Computed values

## tetragonal RbAlO2 (No. 122)
DFT-PBEsol results
elastic tensor component C13: 56.98 GPa
elastic tensor component C33: 86.86 GPa
elastic tensor component C44: 27.77 GPa
Hill-averaged Poisson ratio: 0.314
speed of sound (longitudinal, polycrystalline): 5.433 km/s
polycrystalline transverse sound velocity: 2.831 km/s

## tetragonal AgHg2AlSe4 (No. 121)
DFT (LDA) results
ΔHf: -0.39 eV per atom